Computed values

According to r²SCAN, the (010) facet of Li₃OsO₄ [C2/m] (film thickness 4.3 Å) (remark: not the ground state) has a net magnetic moment μ of 0.21 μB per atom.
At the r²SCAN level, the (010) facet of CoPd₃Ni₃ [Imm2] (film thickness 8.9 Å) shows a net magnetic moment μ of 0.79 μB per atom.
According to PBEsol+SOC, β-U₂N₃ has a net magnetic moment μ of 0.50 μB per atom.
At the GGA-PBEsol level, the (100) facet of MnFe₅Ni₆ [C2/m] (film thickness 18.2 Å) shows a net magnetic moment μ of 1.60 μB per atom.
At the DFT-LDA level, Ba₂IrBiO₆ [P-1] shows a net magnetic moment μ of 0.19 μB per atom.
According to HSE, the (101) surface of Mn3Co7 [P4/mmm] (4.8 Å film) (remark: not the ground state; doubtful) has a net magnetic moment μ of 2.55 μB per atom.
At the r²SCAN level, the (10-10) facet of CdCo₂F₆ [P-31m] (film thickness 9.0 Å) shows a net magnetic moment μ of 0.67 μB per atom.
According to DFT-LDA, the (101) facet of Hf₅Co₄Pd [P4/mmm] (film thickness 9.2 Å) has a net magnetic moment μ of 0.11 μB per atom.
At the GGA-PBEsol level, the (11-20) facet of CoPt₂Ni₃ [P3m1] (film thickness 3.9 Å) shows a net magnetic moment μ of 0.88 μB per atom.
According to GGA-PBEsol, the (110) facet of ordered FeGe₀.₅Si₀.₅ [P4/mmm] (film thickness 5.9 Å) has a net magnetic moment μ of 0.34 μB per atom.
According to GGA-PBEsol, the (0001) facet of Fe₇Co₂ [P-3m1] (film thickness 7.3 Å) has a net magnetic moment μ of 2.40 μB per atom.
At the HSE level, Co₄PtNi₈ [C2/m] shows a net magnetic moment μ of 1.11 μB per atom.
According to GGA-PBEsol, the (0001) facet of MnCo₃ [R-3m] (film thickness 15.8 Å) (remark: doubtful: the cells may be in different spin or electronic states, so their differences needn't come from the stated change) has a net magnetic moment μ of 0.63 μB per atom.
At the optPBE-vdW level, Fe₈Zn [I4/mmm] shows a net magnetic moment μ of 2.08 μB per atom.
At the r²SCAN level, WCo3 [I4/mmm] shows a net magnetic moment μ of 0.40 μB per atom.
At the GGA-PBEsol level, the (010) facet of IrNi₅ [Amm2] (film thickness 6.4 Å) shows a net magnetic moment μ of 0.66 μB per atom.
At the GGA-PBEsol level, Zr₄FeRu₃Co₁₆ [P-43m] shows a net magnetic moment μ of 1.11 μB per atom.
At the HSE level, the (11-20) facet of Fe₂Co [P-6m2] (film thickness 4.9 Å) shows a net magnetic moment μ of 2.68 μB per atom.
According to MVS, the (001) facet of LiVSi₂O₆ clinopyroxene [C2/c] (film thickness 9.9 Å) has a net magnetic moment μ of 0.20 μB per atom.
According to HSE, the (010) facet of Cu₃Nb₂O₈ [P-1] (film thickness 9.6 Å) (remark: not the ground state) has a net magnetic moment μ of 0.23 μB per atom.
According to r²SCAN, the (110) facet of Fe₅Co₃PdNi [P4mm] (film thickness 5.7 Å) has a net magnetic moment μ of 2.18 μB per atom.
According to r²SCAN, Hf₂NiAg₃ [P4mm] (remark: doubtful: a missing or small moment may come from starting with too little spin, or none) has a net magnetic moment μ of 0.00 μB per atom.
According to HSE, a (001) film of CmAs (about 12 Å thick) has a net magnetic moment μ of 3.50 μB per atom.
According to HSE, the (100) facet of Pt₂Ni₅ [C2/m] (film thickness 4.0 Å) has a net magnetic moment μ of 0.85 μB per atom.
According to PBEsol+SOC, the (110) surface of CoNiCu3Al5 [P4mm] (6.2 Å film) has a net magnetic moment μ of 0.04 μB per atom.
According to r²SCAN, the (11-20) facet of NiAgCu₂ [R3m] (film thickness 3.9 Å) has a net magnetic moment μ of 0.15 μB per atom.
According to r²SCAN+rVV10, CsMnBr₃ [P6₃/mmc] (remark: not the ground state) has a net magnetic moment μ of 1.00 μB per atom.
According to HISS, the (100) facet of Co₂Ni₈Zn [C2/m] (film thickness 6.1 Å) (remark: doubtful: the cells may be in different spin or electronic states, so their differences needn't come from the stated change) has a net magnetic moment μ of 1.01 μB per atom.
At the HSE level, the (100) facet of TiNi₈ [I4/mmm] (film thickness 7.4 Å) shows a net magnetic moment μ of 0.56 μB per atom.
At the GGA-PBEsol level, the (10-10) facet of Ti₂CuAl₃ [P6₃/mmc] (film thickness 4.4 Å) shows a net magnetic moment μ of 0.25 μB per atom.
According to DFT-LDA, Mg2MnI6 [P-31m] has a net magnetic moment μ of 0.56 μB per atom.
At the r²SCAN+D3(BJ) level, PtSnV₂Se₈ [C2/m] shows a net magnetic moment μ of 0.20 μB per atom.